Calculated properties

Formula & Space group & System & Method & Remark & HSE06 limiting driving force for water splitting at pH 7 on the most stable surface [eV] \\
\hline
Li2CdSiTe3Se & #8 & (1 1 0) surface plane, against: water & band alignment (HSE06, as a correction to r2SCAN+rVV10) & from the mean of two faces 0.6 eV apart; about 0.6 eV less on a face of like energy; a learned potential puts a cut that couldn't be used 0.05 J/m² lower & 0.39 \\
(NH4)2ThW6(HS3)2(S2)4S2Cl12 & P-1 & (10-1) surface, against: water & band alignment (HSE06, as a correction to r2SCAN+rVV10) & - & 0.61 \\